Simulation summary

- LaRe2B2 (No. 139): PET-OMat-S (machine-learned potential) formation energy from the elements -0.2 eV per atom
- Mg2Ni8ZnAu (P-4m2): PET-OMat-S (machine-learned potential) formation energy from the elements -0.1 eV per atom
- Hf2MnIr2NiAl2 (No. 115): DFT-PBEsol formation energy from the elements -0.7 eV per atom
- Ba4Pd2Au (No. 166): PET-OMAD-S (machine-learned potential) formation energy from the elements -0.4 eV per atom
- BaLaFe4O7 (I-4): DFT-r2SCAN formation energy from the elements -2.1 eV per atom
- Ta3Si5C8 (No. 156): DFT-r2SCAN formation energy from the elements -0.1 eV per atom
- C3H5AuFAs (No. 11): HSE06+D3(BJ) (remark: doubtful: it includes the strain energy of another functional's geometry) formation energy from the elements 0.1 eV per atom
- Ag8Al (I4/mmm): DFT-PBEsol formation energy from the elements 0.0 eV per atom